DFT results

compound & case & functional & remark & n-type SBH (polarization away from the interface) [eV] & n-type SBH (polarization into the interface) [eV] & hole barrier height for polarization directed away from the interface [eV] & hole SBH at the interface on the head side of the polarization vector [eV] \\
\hline
MFM capacitor at 0 V (ferroelectric: Pca21 Hf$_{0.5}$Zr$_{0.5}$O$_2$ (111), both electrodes: Ir (111)) & 6 cation planes thick, ordered alloy, fcc Ir strained to fit the film, abrupt single-domain model, polarization counted from cubic fluorite, with 1/2 O removed for each outermost cation at its top interface, polarized away from the top interface & PBEsol on r2SCAN+rVV10 geometries & the same calculation in HSE06 missed its lab check & 1.70 & 1.95 & 2.30 & 2.05 \\